First-principles data

| crystal | space group | case | functional | remark | result |
|---|---|---|---|---|---|
| Hg3Ti5Br10 | No. 156 | - | rev-vdW-DF2 | - | atomic volume 23.9 Å³/atom |
| RaBe2As2 | P-3m1 | - | r²SCAN | - | atomic volume 21.6 Å³/atom |
| Pt3InSn5 | C2/c | (100) surface | r²SCAN | - | specific surface energy 0.72 J m-2 |
| Rb2LiGdH6 | Fm-3m | - | r²SCAN | - | magnetization M 0.00 Bohr magnetons per atom |
| ErPdGa2(041) surface | No. 63 | - | r²SCAN | - | work function Φ 3.91 eV |
| IrTaF9 | No. 2 | - | r2SCAN+D4 | the magnetic order is undecided | magnetization M 0.09 Bohr magnetons per atom |
| Sr2Ca3V3O13(0001) surface | No. 176 | on: anion | r2SCAN+U | - | E_ads(H) on an anion -2.82 eV |
| TaS2Cl2 | Fddd | interstitial H | the study of a defect (r2SCAN, against HSE06's band edges) | - | ΔHf of the defect at EF = E_VBM + Eg/2 in its most favorable growth limit 1.42 eV |
| K2CuVSe4 | No. 70 | - | an optimally tuned hybrid (PBE-based, with a spin-orbit correction) | - | computed Eg^dir − Eg (optimally tuned hybrid) 0.18 eV |
| ZrW2N4(100) surface | No. 60 | - | r²SCAN | - | specific surface energy 2.42 J m-2 |
| Cs3Ag14Cd10 | No. 147 | - | r2SCAN+rVV10 | - | D_calc 6.78 g cm⁻³; decomposition energy ΔEd (compound minus competing phases) 31 meV atom⁻¹; cohesive energy 2.25 eV per atom; N(EF) 0.31 per eV per atom |
| RbInO2 | No. 122 | - | r²SCAN | - | ΔEf -1.69 eV per atom |